DFT results

According to r²SCAN on HSE06 geometries, an osmium substitutional on zinc in ZnO (charge +3, spin 1/2, about Cs symmetry, nucleus: Os with 5 O at 1.79 to 2.07 Å, part of the defect and with the most spin) (remark: transition-metal guests' couplings missed their lab check; the orbital term is left out, and may be large; the isotropic part lacks core polarization; in a test radical the isotropic part was over 25% off the all-electron value) has a ¹⁸⁹Os anisotropic hyperfine parameter b (A_∥ = a + 2b) of -69.4 MHz.

According to PBEsol on HSE06 geometries, Os on In's site in bixbyite In2O3 in Ia-3 (charge +3, spin 1, on the In site with 6 O at a mean 2.19 Å, about C2 symmetry, nucleus: Os with 6 O at 1.85 to 2.08 Å, part of the defect and with the most spin) (remark: transition-metal guests' couplings missed their lab check; the orbital term is left out, and may be large; the isotropic part lacks core polarization) has a ¹⁸⁹Os anisotropic hyperfine parameter b (A_∥ = a + 2b) of 24.1 MHz.